DFT results

At the PBEsol with the coupling to phonons level, TiSn2 [Fddd] shows a Sommerfeld coefficient γ of 9.29 mJ/(mol K²). At the PBEsol with the coupling to phonons level, Ca3Al4Si6 [P-3m1] shows a Sommerfeld coefficient γ of 6.95 mJ/(mol K²).